Simulation summary

- an O vacancy near the interface of SiO2 on 4H-SiC(11-20), 3.9 Å into the amorphous SiO2 from interface 1, at a site bonded to 2 Si: HSE06 hybrid DFT (remark: one site in one model; one charge is only metastable; not converged with the cell's size; this method missed its lab check) +2/0 CTL referenced to the 4H-SiC VBM -0.41 eV, +2/0 transition level below the CBM of 4H-SiC 3.54 eV, +2/0 CTL referenced to the VBM of amorphous SiO$_2$ 1.92 eV, E$_c$ − E(+2/0), amorphous SiO$_2$ 5.56 eV
- carbon dangling bond (three silicon neighbors) with added fluorine near the interface between Al$_2$O$_3$ and the (0001) face of 4H-SiC, 4H-SiC(000$\bar{1}$) C-face/Al$_2$O$_3$, interface no. 2, 1.0 Å on the semiconductor side: HISS (remark: one site in one model; a lower structure may be missing; the passivant doesn't stay bonded at the defect; the defect moves or rebonds away from this site; the same calculation in HSE06 missed its lab check) 0/-1 CTL referenced to the 4H-SiC VBM 1.10 eV, -1/-2 CTL referenced to the 4H-SiC VBM 1.61 eV